DFT results

- Br3 Cd1 Cs1 in P6_3/mmc, hexagonal, Au dopant on a Cd site (Au_Cd), 1 in 6: PBEsol net spin magnetization integrated over the cell 1 μ_B, highest spin moment of any atom 0.351 μ_B
- Cd2 S2 Se1 Zn1 in P3m1, trigonal, As dopant on a S site (As_S) (next to 3 Cd and 1 Zn), 25% As: PBE (remark: doubtful) net spin magnetization integrated over the cell 0.184 μ_B, highest spin moment of any atom 0.060 μ_B
- Pb2HfTiO6 in Pmm2, Nb substituting for Ti, 1 in 4: r2SCAN+rVV10 net spin magnetization integrated over the cell 1 μ_B, highest spin moment of any atom 0.162 μ_B
- O2 Si1 in P1, triclinic, B dopant on a Si site (B_Si) (site 4 of 4), 1 in 8: PBE net spin magnetization integrated over the cell 1 μ_B, highest spin moment of any atom 0.378 μ_B
- Al1 Ga1 In4 N6 in P3m1, trigonal, neutral vacant In site (Va_In) (site 3 of 4), 36-atom cell: PBEsol (remark: doubtful: the moment doesn't fit the electron count, so bands are partly filled on this k-mesh) net spin magnetization integrated over the cell 2.85 μ_B, highest spin moment of any atom 0.527 μ_B
- Ni2SiO4 in Fd-3m, Bi substituting for Ni, 1 in 8: PBE net spin magnetization integrated over the cell 13 μ_B, highest spin moment of any atom 1.603 μ_B
- ordered Ga0.5Al0.5N in P3m1, trigonal, Cd dopant on a Ga site (Cd_Ga), 1 in 9: RPBE net spin magnetization integrated over the cell 0.996 μ_B, highest spin moment of any atom 0.202 μ_B
- ordered In0.25Ga0.75Te in P3m1, trigonal, As dopant on a Te site (As_Te) (site 1 of 4), 25% As: PBEsol+D3(BJ) (remark: doubtful) net spin magnetization integrated over the cell 0.000 μ_B, highest spin moment of any atom 0.000 μ_B
- Ta3NbN4O4 in Cm, Mo substituting for Ta (site 1 of 3), 1 in 12: r2SCAN net spin magnetization integrated over the cell 1 μ_B
- rhombohedral NaAsF6, Mo dopant on an As site (Mo_As), 1 in 4: r2SCAN+rVV10 net spin magnetization integrated over the cell 1 μ_B, highest spin moment of any atom 0.868 μ_B
- Mo1 S2, Fe dopant on a Mo site (Fe_Mo) in a sheet, 8.33% Fe: PW91 net spin magnetization integrated over the cell 2 μ_B, highest spin moment of any atom 1.152 μ_B
- ordered Si0.75Sn0.25 in P-4m2, tetragonal, As dopant on a Si site (As_Si) (next to 4 Si), under +1.6% of biaxial strain in the (001) plane, 1 in 24: PBE (remark: doubtful) net spin magnetization integrated over the cell 0.261 μ_B, highest spin moment of any atom 0.014 μ_B
- H3 Li2 Rb1 in P-3m1, trigonal, Mg dopant on a Li site (Mg_Li), 12.5% Mg: PBEsol (remark: doubtful) net spin magnetization integrated over the cell 0.210 μ_B, highest spin moment of any atom 0.011 μ_B
- Mg5 O6 Zn1 in Cmmm, orthorhombic, neutral vacant Mg site (Va_Mg) (site 2 of 3), 24-atom cell: r2SCAN (remark: doubtful: the moment doesn't fit the electron count, so bands are partly filled on this k-mesh) net spin magnetization integrated over the cell 1.875 μ_B, highest spin moment of any atom 0.188 μ_B
- α-BiFeO3, neutral vacant Bi site (Va_Bi), 30-atom cell: LAK net spin magnetization integrated over the cell 1 μ_B, highest spin moment of any atom 4.015 μ_B
- Cr1 Cu1 S2 in R3m, rhombohedral, Ni dopant on a Cr site (Ni_Cr), 1 in 7: r2SCAN+rVV10 (remark: doubtful: the moment doesn't fit the electron count, so bands are partly filled on this k-mesh) net spin magnetization integrated over the cell 19.15 μ_B, highest spin moment of any atom 2.739 μ_B